Computed values

According to r²SCAN, IrAsS in Pmn21 has a ⟨q_Bader⟩(Ir) of 0.11 e, a ⟨q_Bader⟩(As) of 0.39 e and a ⟨q_Bader⟩(S) of -0.50 e. At the r²SCAN level, the 193Ir Mössbauer resonance in MgTi2CoIr2Al2 in P-4m2 shows a ⟨δ⟩ relative to Ir metal of 1.18 mm/s. At the r²SCAN level, BaMgSn6 in P4/mmm shows a ⟨q_Bader⟩(Ba) of 1.28 e, a ⟨q_Bader⟩(Mg) of 1.40 e and a ⟨q_Bader⟩(Sn) of -0.45 e. At the r²SCAN level, Eu3TaO6 in R-3 shows a saturation magnetization of 1.50 T and a spin polarization P at the Fermi energy of 100 %. According to r²SCAN, Zr3C2S in P63/mmc has a Zr 4d PDOS at EF (states/eV/Zr atom) of 0.30, a C 2p PDOS at EF (states/eV/C atom) of 0.038 and a S 3p PDOS at EF (states/eV/S atom) of 0.028. At the r2SCAN+rVV10 level, CaPu2Br6 in C2/m shows an effective mass of holes in the b direction of 10 m_0. According to r²SCAN, CuMnCr4S8 in F-43m has a Cu 3d orbital occupancy per atom of 9.6, an occupied Cu 3d band centre relative to EF of -2.03 eV, a Mn 3d orbital occupancy per atom of 5.2, an occupied Mn 3d band centre relative to EF of -3.25 eV, a Cr 3d orbital occupancy per atom of 4.7 and an occupied Cr 3d band centre relative to EF of -2.35 eV. At the r2SCAN shifted to the HSE06 gap level, CsRa2Nb3O10 in P4/mmm shows an E_onset (direct absorption, α = 1/μm) of 3.77 eV, a computed absorption threshold measured from the band-gap energy of 0.90 eV, an E_onset (direct absorption, α = 10/μm) of 4.16 eV, a direct absorption coefficient at 589 nm of 0.00 per μm and an ideal solar conversion efficiency of a 0.5 micron thick PV cell without phonon-assisted absorption of 0.6 %.